Task: estimate the r²SCAN result for rhombohedral TmAuAl$_4$Ge$_2$ (space group #166).
Answer: density 6.62 g/cm³, energy above competing phases -25 meV/atom and states at Fermi level 0.17 per eV per atom

Task: estimate the r²SCAN result for hexagonal Zr$_5$Pt$_3$Ga (space group #193).
Answer: density 10.63 g/cm³, energy above competing phases 118 meV/atom, cohesive energy 6.23 eV/atom and states at Fermi level 0.69 per eV per atom

Q: What does r²SCAN give for triclinic CdS$_2$O$_7$ (cadmium disulfate) (space group #2)?
A: The density is 2.98 g/cm³, the energy above competing phases is 6 meV/atom and the cohesive energy is 4.10 eV/atom.

Q: What does r2SCAN+U give for orthorhombic Sr$_2$Ca$_2$Mn$_3$O$_9$ (space group #44)?
A: The density is 4.73 g/cm³ and the energy above competing phases is 44 meV/atom.

When AcBr3 (P63/m) is measured, the density is 5.85 g/cm³ (298 K).
Q: What does r²SCAN give for hexagonal AcBr$_3$ (actinium bromide) (space group #176)?
A: The density is 5.66 g/cm³ and the energy above competing phases is -429 meV/atom.

Q: What does r2SCAN+rVV10 give for CsSc(SH)4 (space group I-4)?
A: The density is 2.49 g/cm³, the energy above competing phases is 86 meV/atom and the cohesive energy is 3.51 eV/atom.

Task: estimate the r²SCAN result for tetragonal Cu$_3$HgS$_3$ (space group #115) (non-spin-polarized).
Answer: density 6.31 g/cm³, cohesive energy 3.21 eV/atom and states at Fermi level 0.448 per eV per atom

Task: estimate the r2SCAN+U result for monoclinic KBaCo$_2$O$_5$ (space group #8).
Answer: density 4.38 g/cm³ and energy above competing phases 96 meV/atom

Q: What does r2SCAN+U+rVV10 give for CoVO4 (space group Cmcm)?
A: The density is 4.59 g/cm³ and the energy above competing phases is 40 meV/atom.

Q: What does r2SCAN+U+rVV10 give for trigonal PtV$_2$Br$_6$ (space group #162)?
A: The density is 5.60 g/cm³ and the energy above competing phases is 121 meV/atom.

Task: estimate the r2SCAN+rVV10 result for Cs2KAlAs2 (space group Ibam).
Answer: density 3.97 g/cm³, energy above competing phases -21 meV/atom and cohesive energy 2.76 eV/atom

Task: estimate the r²SCAN result for ReBe20B2 (space group Fd-3m).
Answer: density 3.56 g/cm³, energy above competing phases 78 meV/atom, cohesive energy 4.17 eV/atom and states at Fermi level 0.17 per eV per atom